TiPdSi (space group Pnma), Bi substitutional on Ti, 1 out of 8 by TPSS (remark: doubtful: it includes the strain energy of another functional's geometry) -> energy of substitution 3.82 eV
Zr3AlC (space group Cmcm), neutral C interstitial, 30-atom cell, from the pure elements by MACE-MPA-0 (machine-learned potential) -> defect formation enthalpy ΔH_f 0.05 eV
LaIrAuGa2(100) surface (space group P4/nmm), 8.6 Å slab by DFT (LDA) -> D(E) averaged from about 0.2 eV below to about 0.2 eV above E_F 0.599 states/eV per atom
Ba3Mn2S6 (space group Fmmm), K substitutional on Ba (8-fold site), 1 out of 9 by DFT-PBEsol -> unit cell dimension a 6.497 Å, b-axis length 6.491 Å, c-axis lattice parameter 25.01 Å, average distance from the dopant site to its 8 nearest neighbors 3.171 Å, atomic volume change ΔΩ/Ω_0 -0.556 %
Ba2PbF6 (space group Immm) by DFT-PBEsol -> harmonic average of the effective mass of holes over crystal directions 2.939 m0, G_VRH 24.62 GPa, Young's modulus E in the Hill approximation 65.75 GPa, isotropic Poisson ratio (VRH) 0.336, speed of sound (longitudinal, polycrystalline) 4.107 km s⁻¹, speed of sound (shear waves, polycrystal) 2.043 km s⁻¹
TaW2MoGe8 (space group Pm) by DFT-PBEsol -> D(E) averaged from about 0.4 eV below to about 0.4 eV above E_F 0.315 states/eV per atom
Ta5Ti3C8 (space group C222) by DFT (r2SCAN) -> D(E) averaged from about 0.4 eV below to about 0.4 eV above E_F 0.288 states/eV per atom
Ba2ScPd4Sn3 (space group P-4m2), neutral Sc-on-Sn antisite (5-fold site), 30-atom cell by optB88-vdW -> D(E) averaged from about 0.4 eV below to about 0.4 eV above E_F 0.649 states/eV per atom
Sc3IrGa5(10-10) surface (space group P-62m), 17.1 Å slab by DFT-PBEsol -> work function 3.72 eV
MgZn3Te4(11-20) surface (space group P3m1), 6.5 Å slab by DFT (LDA) -> IP 5.76 eV
SrMnAsO6 (space group P312), neutral vacant O site, 27-atom supercell, elemental reference states by DFT-PBEsol -> defect formation enthalpy ΔH_f 0.69 eV
In3GaTeSeS2 (space group Pm) by TASK -> electron effective mass m* 0.37 m0